crystal, symmetry, theory, remark, formation energy [eV per atom], experiment
Fe2 Ti1 Zr1, P4/mmm, r²SCAN, -, -0.1, -
C1 In1 Nb1 Ta1, P-6m2, PBEsol, -, -0.5, -
K1 O1, Cmce, PBEsol+D3(BJ), doubtful: it includes the strain energy of another functional's geometry, -1.2, formation enthalpy = -494.1 kJ/mol for K2O2 (298.15 K)
Sc2Pt4Zn3, C2/m, SCAN+rVV10, doubtful: it includes the strain energy of another functional's geometry, -1.0, -
Cd1 Mg2 O4 Zn1, P3m1, MACE-MPA-0 (machine-learned potential), -, -2.0, -
Al1 N1 V2, P6₃/mmc, PET-OMat-S (machine-learned potential), -, -0.8, -
YSc2In3N6, Cm, rSCAN, doubtful: it includes the strain energy of another functional's geometry, -1.0, -
Mo1 Ta3, Pmma, optPBE-vdW, doubtful: it includes the strain energy of another functional's geometry, -0.1, -
B5 C1 Si4 Ti10, Pm, PBEsol, -, -0.6, -
Co6 P6 Ti1 Zr2, Fmmm, optPBE-vdW, doubtful: it includes the strain energy of another functional's geometry, -0.8, -
Mn3B4, Immm, HSE06, doubtful: it includes the strain energy of another functional's geometry, -0.1, "formation enthalpy = -236.4 kJ/mol (orthorhombic, 298 K)"
Pb4 S1 Se3, Pmm2, SCAN+rVV10, doubtful: it includes the strain energy of another functional's geometry, -0.6, -
Ir1 Ni4 Sc5, P4/mmm, HSE06, doubtful: it includes the strain energy of another functional's geometry, -0.6, -
Nb4 Ru1 V1, P4/mmm, BEEF-vdW, doubtful: it includes the strain energy of another functional's geometry, -0.1, -
Ag2 La1 Zn1, R-3m, r2SCAN+SOC, doubtful: it includes the strain energy of another functional's geometry, -0.2, -
Co1 Ni2 Pd3 Ti6, Cmmm, r²SCAN, -, -0.4, -
Cu4 Pt3, C2/m, HSE06, doubtful: it includes the strain energy of another functional's geometry, -0.2, -
Al8 As1 N4 P3, Cm, HSE06, doubtful: it includes the strain energy of another functional's geometry, -0.8, -
Ba1 Bi4 Ca1 Mg2, Imma, LDA, doubtful: it includes the strain energy of another functional's geometry, -0.6, -
Bi1 In1 Se2, R3m, HSE06, -, -0.4, -
Cu2 Se1 Sn1 Te3 Zn1, Cm, r2SCAN+D3(BJ)-ATM, -, -0.3, -
Cr3C, Pnma, PBEsol, -, -0.2, -
Au2 Bi2 K3 Na1, Pm, MS1, doubtful: it includes the strain energy of another functional's geometry, -0.4, -
Au8 Hf1 Ti1 Zn6, Cmmm, PBEsol, -, -0.3, -